CuAuAl2Te4 in Pmn21
functional: r2SCAN+rVV10
formation energy: -0.3 eV/atom

AgCuPdO4 in Imma
functional: hybrid DFT (HSE06)
calculated bandgap Eg for a single spin orientation: 2.09 eV

La2AsICl in P3m1
functional: r2SCAN+rVV10
total DOS at the Fermi energy calculated with SOC: 0.35 per eV per atom

C30H22N2 in P-1
functional: hybrid DFT (HSE06)
calculated band gap: 2.8 eV